Simulation summary

Within r2SCAN+rVV10, C22H28Cd3N2O14P2 (space group P-1) is found to have an a-axis electron effective mass of 6.9 mₑ and an electron effective mass along a direction 3° from [001] of 21 mₑ.

Within DFT (r2SCAN), SrCaRh (space group No. 51) is found to have a Sr 4d partial density of states at the Fermi level per eV per Sr atom of 0.39, a Ca 3d partial density of states at the Fermi level per eV per Ca atom of 0.29 and a Rh 4d partial density of states at the Fermi level per eV per Rh atom of 0.38.

LaMg$_{2}$NbN$_{4}$ (space group No. 31) was studied in DFT (r2SCAN), where its E$_{hull}$ equals 10 meV per atom, its cohesive energy equals 5.42 eV/atom and its density equals 4.65 g/cm3.

CaRhIrO$_{6}$ (space group No. 163) was studied in DFT (r2SCAN), where its enthalpy of formation equals -1.4 eV/atom.

Within hybrid DFT (HSE06), LiCuPuS$_{3}$ (space group No. 11) is found to have a calculated E$_{gap}$ of 0.1 eV.

BiAlV2O8 (space group P-3m1) was studied in DFT (r2SCAN), where its E$_{hull}$ equals 74 meV per atom, its cohesive energy equals 5.57 eV/atom, its density equals 4.85 g/cm3 and its formation enthalpy with spin-orbit coupling equals -2.367 eV/atom.

C20H15OPS2 (space group P-1) was studied in r2SCAN+rVV10, where its per-atom electron population of the occupied O(2p) states equals 5.0, its VBM-referenced center of mass of the occupied O 2p partial DOS equals -3.13 eV, its per-atom electron population of the occupied S(3p) states equals 3.7 and its VBM-referenced center of mass of the occupied S 3p partial DOS equals -3.85 eV.

Within DFT (r2SCAN), Ti$_{4}$NbNi$_{4}$P$_{4}$ (space group No. 87) (remark: metallic, and in good metals electrons carry most of the heat) is found to have a Pugh's ratio B/G of 1.83, a speed of longitudinal sound waves of 7.38 km/s, a S-wave velocity V$_{S}$ of 4.15 km/s, a mean sound velocity v$_{m}$ of 4.62 km/s, a Debye temp. of 586 K and a minimum lattice thermal conductivity κ$_{min}$ of 1.6 W/(m K).

Within DFT (r2SCAN), Ca$_{2}$Sc$_{2}$CBi$_{2}$ (space group No. 139) is found to have a N(E$_{F}$) with SOC of 0.05 per eV per atom.

Within DFT (r2SCAN), SrIr$_{4}$Ga$_{6}$ (space group No. 187) is found to have a volume of 17 Å^3/atom.

Within DFT (r2SCAN), Ti$_{3}$Ni$_{2}$RhGa$_{3}$ (space group No. 189) is found to have a per-atom electron population of the occupied Ti(3d) states of 2.9, a centre of gravity of the occupied Ti 3d states with respect to the Fermi energy of -1.99 eV, a per-atom electron population of the occupied Ni(3d) states of 8.8, a centre of gravity of the occupied Ni 3d states with respect to the Fermi energy of -2.30 eV, a per-atom electron population of the occupied Rh(4d) states of 8.3 and a centre of gravity of the occupied Rh 4d states with respect to the Fermi energy of -3.20 eV.

Within r2SCAN shifted to the HSE06 gap, Tl$_{3}$Hg$_{2}$ZnF$_{9}$ (space group No. 164) is found to have a n(E ⊥ c) at 589 nm of 1.84 and a refractive index along the c axis at 589 nm of 1.85.